Relaxed structures from a DFT study of CHCHCHCHCCH adsorbed on Ir(100)

They can include metastable forms and reference structures, such as a clean host or a free molecule. Learned potentials proposed many of the starting structures, and made any amorphous part.

A slab (C6H5Ir80), relaxed in rev-vdW-DF2 with the first 48 atoms held:
91
Lattice="10.9144 0 0 0 10.9144 0 0 0 22.5" pbc="T T F"
Ir 0 0 6
Ir 2.729 0 6
Ir 5.457 0 6
Ir 8.186 0 6
Ir 0 2.729 6
Ir 2.729 2.729 6
Ir 5.457 2.729 6
Ir 8.186 2.729 6
Ir 0 5.457 6
Ir 2.729 5.457 6
Ir 5.457 5.457 6
Ir 8.186 5.457 6
Ir 0 8.186 6
Ir 2.729 8.186 6
Ir 5.457 8.186 6
Ir 8.186 8.186 6
Ir 1.364 1.364 7.929
Ir 4.093 1.364 7.929
Ir 6.822 1.364 7.929
Ir 9.55 1.364 7.929
Ir 1.364 4.093 7.929
Ir 4.093 4.093 7.929
Ir 6.822 4.093 7.929
Ir 9.55 4.093 7.929
Ir 1.364 6.822 7.929
Ir 4.093 6.822 7.929
Ir 6.822 6.822 7.929
Ir 9.55 6.822 7.929
Ir 1.364 9.55 7.929
Ir 4.093 9.55 7.929
Ir 6.822 9.55 7.929
Ir 9.55 9.55 7.929
Ir 0 0 9.859
Ir 2.729 0 9.859
Ir 5.457 0 9.859
Ir 8.186 0 9.859
Ir 0 2.729 9.859
Ir 2.729 2.729 9.859
Ir 5.457 2.729 9.859
Ir 8.186 2.729 9.859
Ir 0 5.457 9.859
Ir 2.729 5.457 9.859
Ir 5.457 5.457 9.859
Ir 8.186 5.457 9.859
Ir 0 8.186 9.859
Ir 2.729 8.186 9.859
Ir 5.457 8.186 9.859
Ir 8.186 8.186 9.859
Ir 1.358 1.36 11.819
Ir 4.087 1.37 11.801
Ir 6.825 1.365 11.803
Ir 9.562 1.359 11.808
Ir 1.375 4.089 11.811
Ir 4.1 4.104 11.831
Ir 6.814 4.095 11.807
Ir 9.562 4.092 11.805
Ir 1.359 6.828 11.826
Ir 4.097 6.808 11.832
Ir 6.817 6.836 11.823
Ir 9.545 6.826 11.811
Ir 4.098 9.541 11.815
Ir 9.539 9.53 11.834
Ir 1.365 9.551 11.816
Ir 6.823 9.558 11.825
Ir 2.729 0 13.634
Ir 5.44 0.047 13.624
Ir 8.197 0.026 13.625
Ir 0.004 2.733 13.635
Ir 2.732 2.73 13.634
Ir 5.459 2.722 13.637
Ir 8.191 2.705 13.619
Ir 2.721 5.452 13.649
Ir 2.722 8.19 13.638
Ir 0.004 10.903 13.639
Ir 8.193 5.352 13.662
Ir 0.01 5.462 13.7
Ir 5.496 5.469 13.724
Ir 5.392 8.234 13.726
Ir 10.898 8.169 13.721
Ir 8.186 8.27 13.892
C 8.796 6.772 15.147
C 10.253 6.803 15.184
C 6.731 8.538 15.319
C 7.872 5.833 15.725
C 6.396 6.04 15.704
C 5.936 7.437 15.762
H 6.684 9.484 15.868
H 10.783 6.795 16.148
H 8.251 5.05 16.392
H 5.854 5.356 16.367
H 5.1 7.634 16.442

A slab (C6H5Ir80), relaxed in rev-vdW-DF2 with the first 48 atoms held:
91
Lattice="10.9144 0 0 0 10.9144 0 0 0 22.5" pbc="T T F"
Ir 0 0 6
Ir 2.729 0 6
Ir 5.457 0 6
Ir 8.186 0 6
Ir 0 2.729 6
Ir 2.729 2.729 6
Ir 5.457 2.729 6
Ir 8.186 2.729 6
Ir 0 5.457 6
Ir 2.729 5.457 6
Ir 5.457 5.457 6
Ir 8.186 5.457 6
Ir 0 8.186 6
Ir 2.729 8.186 6
Ir 5.457 8.186 6
Ir 8.186 8.186 6
Ir 1.364 1.364 7.929
Ir 4.093 1.364 7.929
Ir 6.822 1.364 7.929
Ir 9.55 1.364 7.929
Ir 1.364 4.093 7.929
Ir 4.093 4.093 7.929
Ir 6.822 4.093 7.929
Ir 9.55 4.093 7.929
Ir 1.364 6.822 7.929
Ir 4.093 6.822 7.929
Ir 6.822 6.822 7.929
Ir 9.55 6.822 7.929
Ir 1.364 9.55 7.929
Ir 4.093 9.55 7.929
Ir 6.822 9.55 7.929
Ir 9.55 9.55 7.929
Ir 0 0 9.859
Ir 2.729 0 9.859
Ir 5.457 0 9.859
Ir 8.186 0 9.859
Ir 0 2.729 9.859
Ir 2.729 2.729 9.859
Ir 5.457 2.729 9.859
Ir 8.186 2.729 9.859
Ir 0 5.457 9.859
Ir 2.729 5.457 9.859
Ir 5.457 5.457 9.859
Ir 8.186 5.457 9.859
Ir 0 8.186 9.859
Ir 2.729 8.186 9.859
Ir 5.457 8.186 9.859
Ir 8.186 8.186 9.859
Ir 6.808 1.343 11.845
Ir 1.357 1.375 11.796
Ir 4.1 1.377 11.812
Ir 9.546 1.37 11.827
Ir 1.357 4.095 11.811
Ir 4.091 4.097 11.807
Ir 6.824 4.087 11.805
Ir 9.542 4.102 11.809
Ir 1.372 6.821 11.838
Ir 4.089 6.819 11.827
Ir 6.822 6.826 11.82
Ir 9.562 6.822 11.826
Ir 1.354 9.533 11.808
Ir 4.098 9.544 11.808
Ir 9.546 9.545 11.82
Ir 6.818 9.554 11.835
Ir 8.177 2.738 13.64
Ir 5.462 2.757 13.636
Ir 2.73 5.43 13.642
Ir 5.464 5.437 13.63
Ir 10.913 5.445 13.64
Ir 8.185 5.454 13.637
Ir 8.203 8.186 13.639
Ir 2.697 10.844 13.608
Ir 5.431 0.042 13.743
Ir 10.913 0.031 13.703
Ir 0.005 2.726 13.71
Ir 2.745 2.765 13.726
Ir 0.013 8.192 13.65
Ir 2.756 8.188 13.74
Ir 5.5 8.157 13.701
Ir 8.197 10.912 13.652
C 2.185 1.384 15.128
C 0.716 1.424 15.168
C 4.135 8.403 15.288
C 4.414 0.066 15.69
C 2.937 0.277 15.677
C 4.866 9.596 15.716
H 4.167 7.566 16
H 0.198 1.41 16.139
H 5.018 0.775 16.274
H 2.365 10.482 16.292
H 5.737 9.402 16.352

A slab (C6H5Ir80), relaxed in rev-vdW-DF2 with the first 48 atoms held:
91
Lattice="10.9144 0 0 0 10.9144 0 0 0 22.5" pbc="T T F"
Ir 0 0 6
Ir 2.729 0 6
Ir 5.457 0 6
Ir 8.186 0 6
Ir 0 2.729 6
Ir 2.729 2.729 6
Ir 5.457 2.729 6
Ir 8.186 2.729 6
Ir 0 5.457 6
Ir 2.729 5.457 6
Ir 5.457 5.457 6
Ir 8.186 5.457 6
Ir 0 8.186 6
Ir 2.729 8.186 6
Ir 5.457 8.186 6
Ir 8.186 8.186 6
Ir 1.364 1.364 7.929
Ir 4.093 1.364 7.929
Ir 6.822 1.364 7.929
Ir 9.55 1.364 7.929
Ir 1.364 4.093 7.929
Ir 4.093 4.093 7.929
Ir 6.822 4.093 7.929
Ir 9.55 4.093 7.929
Ir 1.364 6.822 7.929
Ir 4.093 6.822 7.929
Ir 6.822 6.822 7.929
Ir 9.55 6.822 7.929
Ir 1.364 9.55 7.929
Ir 4.093 9.55 7.929
Ir 6.822 9.55 7.929
Ir 9.55 9.55 7.929
Ir 0 0 9.859
Ir 2.729 0 9.859
Ir 5.457 0 9.859
Ir 8.186 0 9.859
Ir 0 2.729 9.859
Ir 2.729 2.729 9.859
Ir 5.457 2.729 9.859
Ir 8.186 2.729 9.859
Ir 0 5.457 9.859
Ir 2.729 5.457 9.859
Ir 5.457 5.457 9.859
Ir 8.186 5.457 9.859
Ir 0 8.186 9.859
Ir 2.729 8.186 9.859
Ir 5.457 8.186 9.859
Ir 8.186 8.186 9.859
Ir 1.375 1.362 11.809
Ir 4.092 1.355 11.82
Ir 6.83 1.38 11.838
Ir 9.548 1.36 11.815
Ir 1.363 4.107 11.807
Ir 4.096 4.097 11.802
Ir 6.832 4.089 11.829
Ir 9.551 4.094 11.814
Ir 1.357 6.82 11.822
Ir 4.095 6.828 11.813
Ir 6.83 6.811 11.827
Ir 9.552 6.82 11.824
Ir 1.374 9.554 11.814
Ir 4.089 9.551 11.823
Ir 6.814 9.559 11.809
Ir 9.555 9.551 11.813
Ir 5.447 2.735 13.641
Ir 2.773 2.771 13.62
Ir 2.721 5.47 13.637
Ir 5.439 5.457 13.635
Ir 0.002 8.181 13.629
Ir 2.73 8.18 13.639
Ir 5.455 8.189 13.638
Ir 8.176 8.205 13.633
Ir 5.446 10.913 13.643
Ir 8.167 10.894 13.631
Ir 2.713 0.031 13.735
Ir 8.214 2.695 13.721
Ir 0.069 2.793 13.662
Ir 8.138 5.485 13.725
Ir 10.909 5.454 13.733
Ir 10.828 10.8 13.772
C 0.326 1.332 15.176
C 1.416 0.438 15.275
C 9.561 5.34 15.295
C 10.596 2.482 15.727
C 9.129 2.784 15.678
C 8.77 4.207 15.73
H 9.538 6.208 15.966
H 1.584 10.81 16.216
H 8.487 2.131 16.288
H 0.28 3.101 16.407
H 7.929 4.442 16.393
